Calculated properties

* monoclinic BeZn$_3$Te$_3$S (space group Cm, monoclinic): MN15 (remark: doubtful: it includes the strain energy of another functional's geometry) energy of mixing from BeZn3Te4 and BeZn3S4 in the I-42m structure 30.64 meV/atom
* BeZn3TeS3 (space group Cm): BLYP (remark: doubtful: it includes the strain energy of another functional's geometry) energy of mixing from BeZn3Te4 and BeZn3S4 in the I-42m structure 47.30 meV/atom